[r2SCAN] Sc4GeCSb (space group Cmcm, No. 63): electrons per atom (filled shells, C 2p) = 3.5, band centre from the Fermi level (filled shells, C 2p) = -3.19 eV, electrons per atom (filled shells, Sb 5s) = 1.6, band centre from the Fermi level (filled shells, Sb 5s) = -10.30 eV, electrons per atom (filled shells, Sb 5p) = 4.0, band centre from the Fermi level (filled shells, Sb 5p) = -3.51 eV
[r2SCAN] BaLaIn (space group P4/nmm, No. 129): electrons per atom (filled shells, In 5s) = 1.4, band centre from the Fermi level (filled shells, In 5s) = -5.17 eV, electrons per atom (filled shells, In 5p) = 2.5, band centre from the Fermi level (filled shells, In 5p) = -1.17 eV
[r2SCAN] RbMnRu2O8 (space group P-1, No. 2): electrons per atom (filled shells, O 2p) = 4.8, band centre from the valence band top (filled shells, O 2p) = -4.33 eV
[r2SCAN+rVV10] Pb2TcBr8 (space group C2/m, No. 12): electrons per atom (filled shells, Pb 6s) = 2.0, band centre from the valence band top (filled shells, Pb 6s) = -6.61 eV, electrons per atom (filled shells, Pb 6p) = 1.4, electrons per atom (filled shells, Tc 4d) = 5.3, band centre from the valence band top (filled shells, Tc 4d) = -2.87 eV, electrons per atom (filled shells, Br 4p) = 5.3
[r2SCAN+rVV10] Cs3AuIBr (space group P2_1/m, No. 11): electrons per atom (filled shells, Br 4p) = 5.8, band centre from the valence band top (filled shells, Br 4p) = -4.13 eV
[r2SCAN] LaPd4Sb2 (space group P4_2/mnm, No. 136): electrons per atom (filled shells, La 5d) = 2.2, band centre from the Fermi level (filled shells, La 5d) = -2.67 eV, electrons per atom (filled shells, La 4f) = 0.2, band centre from the Fermi level (filled shells, La 4f) = -1.84 eV, electrons per atom (filled shells, Pd 4d) = 9.4, band centre from the Fermi level (filled shells, Pd 4d) = -2.95 eV
[r2SCAN] NaCu6Se4 (space group R-3m, No. 166): electrons per atom (filled shells, Cu 3d) = 9.8, band centre from the Fermi level (filled shells, Cu 3d) = -2.35 eV, electrons per atom (filled shells, Se 4p) = 5.0, band centre from the Fermi level (filled shells, Se 4p) = -4.12 eV
[r2SCAN] La2TiIr4Ga3 (space group P-4m2, No. 115): electrons per atom (filled shells, La 5d) = 2.0, band centre from the Fermi level (filled shells, La 5d) = -2.86 eV, electrons per atom (filled shells, La 4f) = 0.2, band centre from the Fermi level (filled shells, La 4f) = -2.04 eV, electrons per atom (filled shells, Ti 3d) = 2.7, band centre from the Fermi level (filled shells, Ti 3d) = -2.31 eV
[r2SCAN] BaAgIn2Pb (space group I4mm): electrons per atom (filled shells, Ba 5p) = 6.0, band centre from the Fermi level (filled shells, Ba 5p) = -14.18 eV, electrons per atom (filled shells, Ag 4d) = 9.8, band centre from the Fermi level (filled shells, Ag 4d) = -5.15 eV, electrons per atom (filled shells, In 5s) = 1.4, band centre from the Fermi level (filled shells, In 5s) = -5.08 eV
[r2SCAN] Pa7Tl (space group Fm-3m, No. 225): electrons per atom (filled shells, Pa 6d) = 2.8, band centre from the Fermi level (filled shells, Pa 6d) = -1.97 eV, electrons per atom (filled shells, Pa 5f) = 1.6, band centre from the Fermi level (filled shells, Pa 5f) = -0.90 eV, electrons per atom (filled shells, Tl 6s) = 1.0, band centre from the Fermi level (filled shells, Tl 6s) = -7.05 eV
[r2SCAN] CrBAsO (space group Pmc2_1, No. 26): electrons per atom (filled shells, As 4p) = 3.3, band centre from the Fermi level (filled shells, As 4p) = -4.12 eV, electrons per atom (filled shells, O 2p) = 4.6, band centre from the Fermi level (filled shells, O 2p) = -7.74 eV
[r2SCAN] La5Ag4Ga (space group P4/mmm, No. 123): electrons per atom (filled shells, Ga 4s) = 1.2, band centre from the Fermi level (filled shells, Ga 4s) = -5.97 eV, electrons per atom (filled shells, Ga 4p) = 2.0, band centre from the Fermi level (filled shells, Ga 4p) = -1.45 eV
[r2SCAN+rVV10] C38H12F10N4 (space group P-1, No. 2): electrons per atom (filled shells, C 2p) = 2.5, band centre from the valence band top (filled shells, C 2p) = -5.84 eV, electrons per atom (filled shells, H 1s) = 0.7, band centre from the valence band top (filled shells, H 1s) = -6.62 eV, electrons per atom (filled shells, N 2p) = 3.3, band centre from the valence band top (filled shells, N 2p) = -5.15 eV
[r2SCAN] TiVW (space group Imma, No. 74): electrons per atom (filled shells, Ti 3d) = 2.8, band centre from the Fermi level (filled shells, Ti 3d) = -0.93 eV, electrons per atom (filled shells, V 3d) = 4.0, band centre from the Fermi level (filled shells, V 3d) = -1.24 eV, electrons per atom (filled shells, W 5d) = 5.2, band centre from the Fermi level (filled shells, W 5d) = -1.98 eV
[r2SCAN] VNiIr2 (space group P4/mmm, No. 123): electrons per atom (filled shells, V 3d) = 3.8, band centre from the Fermi level (filled shells, V 3d) = -2.98 eV, electrons per atom (filled shells, Ni 3d) = 8.7, band centre from the Fermi level (filled shells, Ni 3d) = -2.43 eV, electrons per atom (filled shells, Ir 5d) = 7.9, band centre from the Fermi level (filled shells, Ir 5d) = -3.84 eV
[r2SCAN+U] ordered Mg0.5Cd0.5CoF4 (space group Cmmm, No. 65): electrons per atom (filled shells, Cd 4d) = 9.9, band centre from the valence band top (filled shells, Cd 4d) = -6.39 eV, electrons per atom (filled shells, Co 3d) = 7.1, band centre from the valence band top (filled shells, Co 3d) = -2.10 eV, electrons per atom (filled shells, F 2p) = 5.8, band centre from the valence band top (filled shells, F 2p) = -3.86 eV